According to HSE06 hybrid DFT, orthorhombic Zr3B4 in Immm has a DOS near E_F (about ±0.2 eV) of 0.324 states/eV per atom.
According to GGA-PBEsol, the (110) surface plane of tetragonal Zr4AgZn in P4/mmm (t_film = 6.9 Å) has a calculated E_gap of 0.0 eV.
At the HSE06 hybrid DFT level, a P dopant on an O site (P(O)) in C-type Y2O3 (1 out of 24) shows a calculated maximum gap around the Fermi energy of 1.910 eV, a calculated HOMO-LUMO gap of 1.910 eV, a net spin magnetization integrated over the cell of 1 Bohr magnetons and a largest on-site spin moment of 0.362 Bohr magnetons. When undoped Y2O3 (Ia-3) is measured, the band gap is 5.6 eV (approximate).
According to v2-sregTM, the (110) surface plane of tetragonal AuAg8 in I4/mmm (t_film = 6.1 Å) has an electron work function of 4.3 eV.
According to HSE06 hybrid DFT, the (010) surface plane of monoclinic Cd2OS in Cm (t_film = 9.7 Å) has an E_vac − E_CBM of 4.4 eV.
According to vdW-DF-C09, a Hf dopant on a Pd site (Hf(Pd)) in kotulskite (PdTe) in P63/mmc (1 out of 16) has a DOS near E_F (about ±0.4 eV) of 0.548 states/eV per atom.
According to GGA-PBEsol, orthorhombic K3AgH4 in Imm2 has a CBM effective mass of 0.69 m_e.
At the GGA-PBEsol level, Fe substituting for Zn in zinc-blende ZnSe in F-43m (1 in 27) shows a net spin magnetization integrated over the cell of 4 Bohr magnetons and a largest on-site spin moment of 3.195 Bohr magnetons.
At the GGA-PBEsol level, the (10-11) surface plane of rhombohedral V2Mo3 in R-3m (t_film = 10.8 Å) shows an electron work function of 3.7 eV.
According to PET-OMat-S (machine-learned potential), the (110) surface plane of tetragonal Zr2PdGa in P4/mmm (t_film = 4.3 Å) has a surface energy of 1.3 J/m2.
At the HSE06 hybrid DFT level, a neutral In vacancy (site 2 of 2) in Sc2In3GaN6 in C2/m (36-atom cell) shows a net spin magnetization integrated over the cell of 3 Bohr magnetons and a largest on-site spin moment of 0.318 Bohr magnetons.
At the HSE06 hybrid DFT level, the (10-11) surface plane of rhombohedral Rh4Cu in R-3m (t_film = 4.6 Å) shows a DOS near E_F (about ±0.2 eV) of 0.765 states/eV per atom.